Compound, Case, Method, Remark, Weight of the assigned motion in the band [%]
α-cristobalite SiO2(101) with 4.9 single silanols per nm², "band of the torsion of OH bonded to Si (mixed with the bend of OH bonded to Si; one mode per cell) at the reacting site after the step O-HfI3* + NH3 → O-HfI2(NH2)* + HI (earlier: HfI4 binds at O-H and loses I as HI), 1.6 nm² cell", r2SCAN+rVV10, the product may have lower forms, 56
pristine Ru(0001) slab, "band of the skeletal bend at N bonded to two C and Ru (mixed with the skeletal bend at Ru bonded to N and 9 Ru; one mode per cell) at the reacting site after the step SiH3(NiPr2) → SiH3* + NiPr2*, 1.0 nm² per periodic cell", r2SCAN+rVV10, the product may have lower forms, 64